DFT results

the reaction Ti(CH3CH(CH2)CH3)CpCl2* + H* → TiCpCl2* + CH3CH(CH3)CH3* on Al-terminated Al3Ti(110) was studied in harmonic transition-state theory on r2SCAN+rVV10//rev-vdW-DF2 (remark: the same calculation in rev-vdW-DF2 missed its lab check on barriers; may include the slab's own magnetism), where its log10(k_rev/s⁻¹) at 300 °C, per site at unit coverages equals -8.5.
Within LAK on r2SCAN geometries, a Zn atom (neighbours O at 1.85, 1.88 and 1.93 Å; nearest metal Ga at 2.78 Å; 2.17 Å from the defect) at an O vacancy (charge +1; the missing O was bonded to 1 In and 2 Zn; nearest metals In at 2.0 Å, Zn at 2.1 Å, Zn at 2.2 Å, In at 3.3 Å and Ga at 3.5 Å) in a-InGaZnO (In:Ga:Zn = 3:1:2) (remark: not checked against measurements; a learned potential made the glass; the isotropic part lacks core polarization; this form is never the stable one in HSE06) is found to have a ⁶⁷Zn isotropic hyperfine parameter A_iso of 3.3 MHz, a ⁶⁷Zn hyperfine principal value (smallest in magnitude) of 1.1 MHz, a ⁶⁷Zn hyperfine principal value (intermediate in magnitude) of -1.5 MHz and a principal ⁶⁷Zn hyperfine coupling constant of largest magnitude of 10.4 MHz.
Within r2SCAN meta-GGA, a Zn atom (neighbours O at 1.94, 1.96 and 2.10 Å; H at 1.57 Å; nearest metal Zn at 2.82 Å; 1.57 Å from the defect) at an O vacancy holding one H (charge -1; as H on metal; the missing O was bonded to 1 In and 3 Zn; nearest metals In at 1.4 Å, Zn at 1.8 Å, Zn at 2.1 Å, Zn at 2.7 Å and Zn at 3.3 Å) in amorphous In-Zn oxide (In:Zn = 1:3) (remark: such values missed their lab check; a learned potential made the glass; it may ionize in a larger cell; metals trap two of the electrons, and in HSE06 such forms are almost never as stable as charge +1; the sign means little, as η is near 1) is found to have a ⁶⁷Zn quadrupole coupling C_Q (eQV_zz/h) of 26.1 MHz and an EFG asymmetry parameter η of 1.
Within r2SCAN+rVV10, the etch step *AgCl + *Cl → AgCl2(g) (the Ag is an adatom, and takes Cl from the terrace) on Ag(111) with 3.5 Cl per nm² on its terrace (1.15 nm² cell) (remark: not checked against measurements; the open-shell product is less sure; the product is barely a minimum) is found to have a largest cumulative energy rise from any state to a later one on the reaction and desorption pathway of 3.67 eV.
aqueous [Fe(C6H5O3)(H2O)4]²⁺ (octahedral, sextet, ligand bound by 1 carbonyl O and 1 phenolic O; ligand, in any protonation state: maltolate) was studied in ωB97M-V/SMD//B3LYP-D4 with no outer waters, where its IAO partial charge of Fe equals 1.89 e, its intrinsic atomic orbital charge on the maltolate ligand equals -0.40 e, its average intrinsic atomic orbital (IAO) charge per coordinated water molecule equals 0.13 e, its most positive IAO partial charge among the hydrogen atoms equals 0.449 e and its Fe spin population equals 4.29.
An In atom (bonded to 5 O; 3.63 Å from the defect) at interstitial H (charge +1; as a hydroxyl; nearest metals Ga at 2.4 Å, Zn at 2.6 Å, Zn at 2.7 Å, Zn at 2.8 Å and Ga at 3.2 Å) in a-InGaZnO (In:Ga:Zn = 1:3:6) was studied in r2SCAN meta-GGA (remark: not checked against measurements; a learned potential made the glass; without the cell's charged background, about 0.2 eV higher per unit of positive charge; with the core hole its sign may differ), where its initial-state In 1s binding energy relative to the average for indium in the defect-free film equals -0.20 eV and its initial-state contribution to the In 1s binding energy shift, referenced to the same atom with no defect present equals 0.10 eV.
wurtzite AlN with Er on 33.3% of the cation sites (stress-free, one quasi-random Al32Er16N48 cell) was studied in r2SCAN meta-GGA, where its c-axis longitudinal speed of sound under open-circuit conditions equals 6.76 km s⁻¹.
Within HSE06 hybrid DFT, the Cᵢ defect in beta-silicon nitride (charge +1, spin 1/2, about C1 symmetry, nucleus: Si with 4 N at 1.71 to 1.89 Å, 2.74 Å from the atom with the most spin) (remark: the isotropic part lacks core polarization) is found to have a ²⁹Si isotropic hyperfine coupling constant of -52.2 MHz and a silicon-29 dipolar hyperfine coupling constant (A∥ − A_iso)/2 of -2.73 MHz.